Calculated properties

CsCuBr2 in P4/nmm by r²SCAN (remark: without LO-TO splitting) => highest-frequency Γ mode without LO–TO splitting 177 cm-1
CuPt-ordered Ga2PAs, at a pressure of 2 GPa by LDA (remark: without LO-TO splitting) => highest-frequency Γ mode without LO–TO splitting 372 cm-1